Compound; Case; Method; Result
pair of neutral Sb and Cs atoms in vacuum; best candidate found for the electronic ground state; scalar-relativistic r2SCAN; "energy separation of the two lowest-lying electronic configurations found at an internuclear distance of 2.6 Å 0.10 eV; energy separation of the two lowest-lying electronic configurations found at an internuclear distance of 2.8 Å 0.57 eV; energy separation of the two lowest-lying electronic configurations found at an internuclear distance of 3 Å 0.24 eV"
pair of neutral P and Re atoms in vacuum; best candidate found for the electronic ground state; scalar-relativistic r2SCAN; "energy separation of the two lowest-lying electronic configurations found at an internuclear distance of 1.8 Å 0.73 eV; energy separation of the two lowest-lying electronic configurations found at an internuclear distance of 2 Å 0.26 eV"
pair of neutral Mg and Sb atoms in vacuum; best candidate found for the electronic ground state; scalar-relativistic r2SCAN; "energy separation of the two lowest-lying electronic configurations found at an internuclear distance of 1.4 Å 0.26 eV; energy separation of the two lowest-lying electronic configurations found at an internuclear distance of 1.5 Å 0.03 eV; energy separation of the two lowest-lying electronic configurations found at an internuclear distance of 1.6 Å 0.23 eV; energy separation of the two lowest-lying electronic configurations found at an internuclear distance of 1.8 Å 0.78 eV; energy separation of the two lowest-lying electronic configurations found at an internuclear distance of 2.2 Å 0.55 eV; energy separation of the two lowest-lying electronic configurations found at an internuclear distance of 2.4 Å 0.13 eV"